## ordered Mg$_{0.8}$Hg$_{0.2}$Se$_{0.2}$Te$_{0.8}$ in Imm2
MACE-MPA-0+D3(BJ) (machine-learned potential) results
heat of formation: -0.7 eV/atom

## Si$_{2}$CGe in Pmc2$_{1}$, neutral V$_\text{Ge}$ (site 2 of 2), periodic cell with 32 atoms
HSE12s results
density of electronic states g(E) within roughly 0.4 eV on either side of the Fermi level: 0.086 states/eV per atom

## Y8C3NS4 in R-3m, neutral S vacancy (site 2 of 2), 32-atom cell
SOGGA results
density of electronic states g(E) within roughly 0.4 eV on either side of the Fermi level: 0.242 states/eV per atom

## Y8PSe4S3 in R-3m
DFT (r2SCAN) results
a: 7.967 Å
lattice parameter c: 19.90 Å

## TiRhSi in Pnma
DFT (r2SCAN) results
heat of formation: -1.0 eV/atom

## MgZnPbSnTe$_{4}$ in P2/m
DFT-PBEsol results
remark: doubtful: the cell and its end members may not have kept one structure
enthalpy of mixing ΔH$_{mix}$ from the P2/m end members Mg$_{2}$PbSnTe$_{4}$ and Zn$_{2}$PbSnTe$_{4}$: 7.832 meV/atom

## A15 Nb$_{3}$Ir
optB86b-vdW results
density of electronic states g(E) within roughly 0.4 eV on either side of the Fermi level: 0.785 states/eV per atom

## RbLuO$_{2}$ in P6$_{3}$/mmc
MACE-MPA-0 (machine-learned potential) results
heat of formation: -2.9 eV/atom